First-principles data

r2SCAN on PBEsol geometries gives amorphous-phase Ru₄₈Al₁₂C₄₀ (amorphized by a melt-quench cycle) (remark: some light atoms bonded to each other; a learned potential made the glass) a density of states at the Fermi level of 0.43 states/(eV atom).

DFT (r2SCAN) gives a Ga atom (bonded to 4 O and 1 H; to 5 O without the defect; 1.74 Å from the defect) at an O vacancy holding two H (charge 0; as two H on metals; the missing O was bonded to 3 Ga; nearest metals Ga at 1.7 Å, Ga at 1.9 Å, Ga at 2.1 Å, Zn at 2.9 Å and Ga at 3.0 Å) in amorphous Ga-Zn oxide (Ga:Zn = 5:1) (remark: not checked against measurements; a learned potential made the glass; with the core hole its sign may differ) a Ga 1s binding energy shift without final-state effects, relative to the Ga average in the defect-free film of 0.05 eV and an initial-state gallium 1s core-electron binding energy minus that of the same atom without the defect of 0.30 eV.

RPBE gives a single Ni atom adsorbed at an A-type, square-microfaceted step of Re(0001) (remark: the same calculation in r2SCAN+rVV10 missed its lab check on barriers) a diffusion barrier for hops on the terrace above the step of 0.358 eV, an E_a for hopping along the step foot of 0.871 eV, a downhill hopping barrier across the step, from the upper edge of 0.543 eV, an E_ES (hopping), descent saddle relative to terrace saddle of 0.196 eV, an energy barrier for an adatom at the upper step edge to descend by exchange with a step-edge atom of 0.778 eV and a step-edge (Ehrlich–Schwoebel) barrier for interlayer exchange, descent saddle minus terrace saddle of 0.431 eV.

LAK on r2SCAN geometries predicts that a metal with a share of the trapped electrons at an O vacancy holding one H (charge -1; with two electrons trapped on metals) in In-Ga-Zn oxide (amorphous, 3:1:2 metal atomic ratio) (remark: such values missed their lab check, which had only other elements; a learned potential made the glass; most sites may ionize in a larger cell; some sites aren't minima in HSE06; some sites include a lasting rearrangement of the glass; most sites are probably less stable than at charge +1) has a mean absolute value of C_Q(In-115) over the 4 sites bonded to 4 O plus 1 H of 269 MHz and an average magnitude of C_Q = e²qQ/h for ¹¹⁵In over the 7 sites with In–O coordination number 5 of 245 MHz.

r2SCAN+rVV10 gives a zero-bias junction of FE Hf₀.₅Zr₀.₅O₂(001) (Pca2_1) with Ti-terminated TiN(111) on both sides (8 cation planes thick, ordered alloy, rock-salt TiN strained to fit the film, abrupt single-domain model, polarization counted from cubic fluorite, with Zr in place of all the outermost cations at its top interface, polarized away from the top interface, at the interface that the polarization points away from) (remark: not checked against measurements; the film became distorted at an interface) a height of the first electrode layer above the film's outermost cations of 2.77 Å, an interface-plane rumpling on the electrode side of 0.17 Å, a σ_Bader (electrode half next to the interface) of 5.93 e/nm², a mean Bader charge q_Bader of the film's outermost O of -1.42 e and a maximum height of the film's O atoms above its outermost cation plane of 1.67 Å.

hybrid DFT (HSE06) gives Al on Ge's site next to P on Ge's site in diamond-cubic Ge in Fd-3m (in its lowest form at each charge) a formation energy relative to the unstrained crystal at -1.5% hydrostatic volume strain, defect charge 0 of -22 meV, a formation energy relative to the unstrained crystal at +1.5% hydrostatic volume strain, defect charge 0 of 21 meV, a ΔE_f at -2% biaxial strain in the (001) plane, lowest-energy defect orientation, q = 0 of -44 meV, a ΔE_f at +2% biaxial strain in the (001) plane, lowest-energy defect orientation, q = 0 of 31 meV, a change in defect formation energy at -1% strain under uniaxial stress along [110] for charge state 0, most favorable orientation of -11 meV and a change in defect formation energy at +1% strain under uniaxial stress along [110] for charge state 0, most favorable orientation of 7 meV.

DFT-PBEsol predicts that the Σ3 [11̄0]-axis symmetric tilt grain boundary with (111) boundary plane in fcc Au (tension ⊥ GB, T = 0 K, fixed lateral cell, 12-site bicrystal, min. width 2.9 Å, GB–GB distance 14 Å, E_cut 450 eV, ε vs. clean bicrystal length, tension > 0) (remark: not fully relaxed) has a σ_n at ε = 18% of 9.6 GPa and a σ_n at ε = 21% of 9.2 GPa.

r2SCAN-D4//ωB97X-D3(BJ) gives the protonolysis reaction WCl₅I(g) + HI(g) → WCl₄I₂(g) + HCl(g) (remark: the same calculation in ωB97M-V missed its lab check on transition metals' reaction enthalpies) an enthalpy of reaction at 298 K of 8.9 kJ mol⁻¹.

DFT (r2SCAN) predicts that an In atom (neighbours O at 2.06, 2.18, 2.20, 2.20 and 2.31 Å; nearest metal Ga at 2.99 Å; 3.96 Å from the defect) at an O vacancy (charge +2; the missing O was bonded to 3 In and 1 Ga; nearest metals In at 2.3 Å, In at 2.3 Å, Ga at 2.5 Å, In at 2.9 Å and Ga at 3.6 Å) in amorphous In-Ga-O with In:Ga = 1:2 (remark: such values missed their lab check, which had only other elements; a learned potential made the glass; includes a lasting rearrangement of the glass) has a nuclear quadrupole interaction constant C_Q(¹¹⁵In) of -260 MHz and an asymmetry parameter η of the electric field gradient tensor of 0.40.

DFT (r2SCAN) predicts that an extra Ag atom in porous organosilicate glass (SiCOH) with two methyl groups to three Si (mean over cells' lowest sites) (remark: not checked against measurements; the glass is a bond-switching model; inside a band) has a charge-state transition level (2+/+) referenced to the VBM of -0.73 eV.

HSE06-D3(BJ)//r2SCAN+rVV10 predicts that the reaction Si* + Htfac(g) → Si(tfac)* + H* (on O) (tfac = trifluoroacetylacetonate) at a top Si atom (originally bonded to 4 O) on a-SiO₂, 1.4 free OH per square nanometre (lateral cell area of 1.45 nm²) (remark: not checked against measurements; one patch of a glass that a learned potential made; the site is in a strained three-membered ring; the surface is metastable, as it has a lower form) has a reaction energy of the ligand's uptake of -1.72 eV.

rev-vdW-DF2 gives SiH₃ adsorbed on Mo(321) with an Br precoverage of 6.3 nm⁻² (simulation cell of 1.11 nm² in the surface plane) (remark: the layer rearranges into a higher form than its reference, and a lower one may exist) a net charge of the adsorbed species by Bader analysis of -0.49 e, a change in work function due to adsorption of 0.10 eV and a highest harmonic wavenumber of the adsorbate of 2091 1/cm.